Compound, Symmetry, Case, Functional, Result
CsCuPTe2Se, P21/c, -, HSE06 hybrid DFT, calculated least direct gap 2.02 eV; calculated band gap with spin-orbit coupling 1.83 eV
Mg2Pt3O8, R-3m, -, r2SCAN meta-GGA, shear modulus 43 GPa; Young's modulus 119 GPa
ScCo₂B₂, Imm2, -, r2SCAN meta-GGA, net magnetic moment 0.00 μB/atom
Cs2TiMo3O12, P1, -, r2SCAN meta-GGA, net magnetic moment 0.00 μB/atom
Ag₂Mg₂Fe(AsO₄)₃, C2/c, -, r2SCAN+U, bulk modulus 117 GPa
RbKBi₂O₆, Fm3̄m, (110) facet, r2SCAN meta-GGA, work function 6.77 eV
AgCuAl₂S₄, I4̄2m, (001) facet, r2SCAN meta-GGA, surface energy 0.62 J/m2
TiFeRhAl, P42/mmc, -, HSE06 hybrid DFT, calculated least direct gap 0.63 eV
BaLaThCu₃Sb₄, P1, -, "strained cells' levels (r2SCAN, without spin-orbit coupling)", holes' deformation potential 1.1 eV
InBi₃, Im3̄m, -, r2SCAN+rVV10, volume 32.0 Å³/atom
HfIr6InB, P4/nmm, -, r2SCAN meta-GGA, net magnetic moment 0.00 μB/atom
MgCd₅As₄, Pmmn, -, Boltzmann equation in r2SCAN+rVV10, "share of the lattice thermal conductivity that is tunnelling between modes in r2SCAN with dispersion forces at 300 K 42 %; mean width of the phonons, as a share of their frequency, in r2SCAN with dispersion forces at 300 K 6.4 %"
Zn₅Ga₄Al, P4/mmm, -, r2SCAN meta-GGA, "spin polarisation of the current, negative for the minority spin 0.00 %; lowest plasma frequency of any direction 9.49 eV; highest plasma frequency of any direction 11.27 eV; resistivity times mean free path 6.8 10⁻¹⁶ Ω m²; resistivity times mean free path, along the best axis 6.2 10⁻¹⁶ Ω m²; resistivity times mean free path, along the worst axis 8.5 10⁻¹⁶ Ω m²"
LiCoPd2, P-6m2, -, r2SCAN meta-GGA, net magnetic moment 0.58 μB/atom
tetragonal MoB, -, "wavelength: 1240, thickness: 10", r2SCAN meta-GGA, yellowness b* 9; chroma C* 9; share of sunlight that a flat surface absorbs 35 %; transmittance of daylight through a film 10 nm thick 18 %; width of the hyperbolic range of photon energy 0.00 eV; contrast of the reflectance between polarisations at 1240 nm 5 points
ZnSb2, P21/c, -, HSE06 hybrid DFT, calculated least direct gap 0.91 eV